Computed values

compound & space group & case & theory & remark & result \\
\hline
Nb$_3$N$_2$ & Immm, #71 & temperature: 100 & HSE06 & without scattering by electrons; metallic, and in good metals electrons carry most of the heat; the lattice part leaves out scattering by electrons, so may be too high & lattice thermal conductivity in its best direction at 100 K by the Boltzmann equation in HSE06 100.29 W/(m K); mean lattice thermal conductivity with one isotope of each element at 100 K by the Boltzmann equation in HSE06 90.70 W/(m K); lattice thermal conductivity along a at 100 K by the Boltzmann equation in HSE06 100.29 W/(m K); lattice thermal conductivity along b at 100 K by the Boltzmann equation in HSE06 71.59 W/(m K); lattice thermal conductivity along c at 100 K by the Boltzmann equation in HSE06 99.41 W/(m K) \\
CuPt-ordered AlGaAs$_2$ & - & temperature: 100 & HSE06 & - & lattice thermal conductivity in its best direction at 100 K by the Boltzmann equation in HSE06 206.27 W/(m K); mean lattice thermal conductivity with one isotope of each element at 100 K by the Boltzmann equation in HSE06 214.99 W/(m K); share of the heat-carrying phonons' scattering that is by four-phonon collisions at 100 K by the Boltzmann equation in HSE06 2.1 %; free path beyond which half of the heat is carried at 100 K by the Boltzmann equation in HSE06 1495.0 nm; lattice thermal conductivity along a at 100 K by the Boltzmann equation in HSE06 206.27 W/(m K); lattice thermal conductivity along b at 100 K by the Boltzmann equation in HSE06 206.27 W/(m K) \\